Computed values

bare Ir(111) surface, surface Ir atom (bonded to H and 9 Ir; level with the adsorbate-free surface's top heavy atom; one of 2 alike) beside reacted SiHMe3 (split into C3H9Si (on Ir) and H (on Ir)), θ = 0.98 nm⁻² by r2SCAN+rVV10 (remark: other products may be lower) => bond length d(Ir-H) 1.91 Å, shortest Ir–Ir bond length 2.67 Å, largest bonded Ir–Ir distance 2.81 Å